La-Mg-Ru compound La2MgRu (space group Cmcm, No. 63) by r2SCAN+rVV10 -> average volume of lanthanum atoms by Bader partitioning 28.0 Å3, average volume of magnesium atoms by Bader partitioning 27.1 Å3, average volume of ruthenium atoms by Bader partitioning 33.6 Å3
RbAuBr3 (rubidium gold bromide) (space group C2/m, No. 12) by r2SCAN+rVV10 -> average volume of rubidium atoms by Bader partitioning 30.1 Å3, average volume of gold atoms by Bader partitioning 22.0 Å3, average volume of bromine atoms by Bader partitioning 36.3 Å3
BaSbF6 (space group C2/m, No. 12) by r2SCAN meta-GGA -> average volume of barium atoms by Bader partitioning 26.8 Å3, average volume of antimony atoms by Bader partitioning 11.5 Å3, average volume of fluorine atoms by Bader partitioning 18.1 Å3
NbRuB3 (space group Cmcm) by r2SCAN meta-GGA -> average volume of niobium atoms by Bader partitioning 11.1 Å3, average volume of ruthenium atoms by Bader partitioning 13.1 Å3, average volume of boron atoms by Bader partitioning 7.6 Å3
Fr2BaP2O6 (space group R-3m, No. 166) by r2SCAN meta-GGA -> average volume of francium atoms by Bader partitioning 37.3 Å3, average volume of barium atoms by Bader partitioning 24.8 Å3, average volume of phosphorus atoms by Bader partitioning 5.5 Å3, average volume of oxygen atoms by Bader partitioning 17.5 Å3
Ag2SnSe2 (silver tin selenide) (space group C2/c, No. 15) by r2SCAN+rVV10 -> average volume of silver atoms by Bader partitioning 19.7 Å3, average volume of tin atoms by Bader partitioning 23.3 Å3, average volume of selenium atoms by Bader partitioning 29.9 Å3
Y-Pd-Pt compound YPd8Pt4 (space group I4/mmm, No. 139) by r2SCAN meta-GGA -> average volume of yttrium atoms by Bader partitioning 15.2 Å3, average volume of palladium atoms by Bader partitioning 16.4 Å3, average volume of platinum atoms by Bader partitioning 17.1 Å3
RbInI2 (rubidium indium iodide) (space group R-3m, No. 166) by r2SCAN+rVV10 -> average volume of rubidium atoms by Bader partitioning 30.3 Å3, average volume of indium atoms by Bader partitioning 33.6 Å3, average volume of iodine atoms by Bader partitioning 57.6 Å3
CsK2Na3Cl6 (cesium potassium sodium chloride) (space group C2/m, No. 12) by r2SCAN+rVV10 -> average volume of cesium atoms by Bader partitioning 35.6 Å3, average volume of potassium atoms by Bader partitioning 21.4 Å3, average volume of sodium atoms by Bader partitioning 9.7 Å3, average volume of chlorine atoms by Bader partitioning 36.9 Å3
MgMn2(PO4)2 (space group Amm2, No. 38) by r2SCAN+U -> average volume of magnesium atoms by Bader partitioning 5.3 Å3, average volume of manganese atoms by Bader partitioning 9.9 Å3, average volume of phosphorus atoms by Bader partitioning 2.8 Å3, average volume of oxygen atoms by Bader partitioning 14.7 Å3
FeSi-type PtGa by r2SCAN meta-GGA -> average volume of platinum atoms by Bader partitioning 18.8 Å3, average volume of gallium atoms by Bader partitioning 11.0 Å3
TlCeF5 (thallium cerium fluoride) (space group Immm, No. 71) by r2SCAN meta-GGA -> average volume of thallium atoms by Bader partitioning 32.2 Å3, average volume of cerium atoms by Bader partitioning 16.1 Å3, average volume of fluorine atoms by Bader partitioning 18.2 Å3
Pd5Pt (space group C2/m) by r2SCAN meta-GGA -> average volume of palladium atoms by Bader partitioning 14.6 Å3, average volume of platinum atoms by Bader partitioning 16.9 Å3
C12H11NO3 (space group P-1, No. 2) by r2SCAN+rVV10 -> average volume of carbon atoms by Bader partitioning 9.2 Å3, average volume of hydrogen atoms by Bader partitioning 5.7 Å3, average volume of oxygen atoms by Bader partitioning 16.9 Å3, average volume of nitrogen atoms by Bader partitioning 10.9 Å3
RuBr4 (ruthenium bromide) (space group P2/m, No. 10) by r2SCAN+rVV10 -> average volume of ruthenium atoms by Bader partitioning 14.2 Å3, average volume of bromine atoms by Bader partitioning 30.4 Å3
C6H14CuO8 (space group P21/c) by r2SCAN+rVV10 -> average volume of copper atoms by Bader partitioning 9.2 Å3, average volume of hydrogen atoms by Bader partitioning 4.5 Å3, average volume of carbon atoms by Bader partitioning 6.9 Å3, average volume of oxygen atoms by Bader partitioning 14.7 Å3
CsMnF4 (cesium manganese fluoride) (space group P4/n, No. 85) by r2SCAN+U -> average volume of cesium atoms by Bader partitioning 33.1 Å3, average volume of manganese atoms by Bader partitioning 7.7 Å3, average volume of fluorine atoms by Bader partitioning 14.9 Å3
Ni3Sn-type LaAl3 (space group P63/mmc, No. 194) by r2SCAN meta-GGA -> average volume of lanthanum atoms by Bader partitioning 24.2 Å3, average volume of aluminum atoms by Bader partitioning 21.8 Å3
Pd-Ag-Bi compound Pd4AgBi (space group C2/m, No. 12) by r2SCAN meta-GGA -> average volume of palladium atoms by Bader partitioning 16.6 Å3, average volume of silver atoms by Bader partitioning 15.7 Å3, average volume of bismuth atoms by Bader partitioning 18.9 Å3
La-Fe compound La2Fe3 (space group P-3m1, No. 164) by r2SCAN+rVV10 -> average volume of lanthanum atoms by Bader partitioning 31.5 Å3, average volume of iron atoms by Bader partitioning 17.0 Å3
BaMnGaF7 (barium manganese gallium fluoride) (space group C2/c, No. 15) by r2SCAN+U -> average volume of barium atoms by Bader partitioning 23.3 Å3, average volume of manganese atoms by Bader partitioning 10.1 Å3, average volume of gallium atoms by Bader partitioning 6.4 Å3, average volume of fluorine atoms by Bader partitioning 13.4 Å3
Lu-Ir-Ga compound Lu3Ir3Ga8 (space group Immm, No. 71) by r2SCAN meta-GGA -> average volume of lutetium atoms by Bader partitioning 14.8 Å3, average volume of iridium atoms by Bader partitioning 21.4 Å3, average volume of gallium atoms by Bader partitioning 16.9 Å3
La-Mg-In compound LaMg3In2 (space group C2/m, No. 12) by r2SCAN meta-GGA -> average volume of lanthanum atoms by Bader partitioning 26.6 Å3, average volume of magnesium atoms by Bader partitioning 10.6 Å3, average volume of indium atoms by Bader partitioning 47.8 Å3
KPbVO4 (space group Pnma) by r2SCAN meta-GGA -> average volume of potassium atoms by Bader partitioning 18.5 Å3, average volume of lead atoms by Bader partitioning 22.3 Å3, average volume of vanadium atoms by Bader partitioning 7.5 Å3, average volume of oxygen atoms by Bader partitioning 16.1 Å3
Ti-Mn-Al compound Ti2Mn3Al (space group P4/mmm, No. 123) by r2SCAN meta-GGA -> average volume of titanium atoms by Bader partitioning 11.2 Å3, average volume of manganese atoms by Bader partitioning 17.3 Å3, average volume of aluminum atoms by Bader partitioning 13.2 Å3
Y4CuIn (space group P21/m) by r2SCAN meta-GGA -> average volume of yttrium atoms by Bader partitioning 20.8 Å3, average volume of copper atoms by Bader partitioning 34.6 Å3, average volume of indium atoms by Bader partitioning 44.3 Å3
BaPd(SO4)2 (space group C2/m, No. 12) by r2SCAN meta-GGA -> average volume of barium atoms by Bader partitioning 24.4 Å3, average volume of palladium atoms by Bader partitioning 20.1 Å3, average volume of sulfur atoms by Bader partitioning 3.6 Å3, average volume of oxygen atoms by Bader partitioning 15.9 Å3
Mg-Zr compound MgZr (space group P-3m1, No. 164) by r2SCAN meta-GGA -> average volume of magnesium atoms by Bader partitioning 17.8 Å3, average volume of zirconium atoms by Bader partitioning 27.2 Å3
KTlZrS3 (potassium thallium zirconium sulfide) (space group P21/m, No. 11) by r2SCAN+rVV10 -> average volume of potassium atoms by Bader partitioning 20.6 Å3, average volume of thallium atoms by Bader partitioning 28.0 Å3, average volume of zirconium atoms by Bader partitioning 12.8 Å3, average volume of sulfur atoms by Bader partitioning 29.6 Å3
Ba2Ag3In4Al (space group P-4m2) by r2SCAN meta-GGA -> average volume of barium atoms by Bader partitioning 28.3 Å3, average volume of silver atoms by Bader partitioning 26.4 Å3, average volume of indium atoms by Bader partitioning 27.9 Å3, average volume of aluminum atoms by Bader partitioning 20.5 Å3
Y-Ag-Sn compound Y2AgSn3 (space group Fmmm, No. 69) by r2SCAN meta-GGA -> average volume of yttrium atoms by Bader partitioning 17.9 Å3, average volume of silver atoms by Bader partitioning 23.9 Å3, average volume of tin atoms by Bader partitioning 29.8 Å3
La2HfIr4Ge3 (lanthanum hafnium iridium germanide) (space group P-4m2, No. 115) by r2SCAN meta-GGA -> average volume of lanthanum atoms by Bader partitioning 20.4 Å3, average volume of hafnium atoms by Bader partitioning 14.1 Å3, average volume of iridium atoms by Bader partitioning 22.9 Å3, average volume of germanium atoms by Bader partitioning 15.6 Å3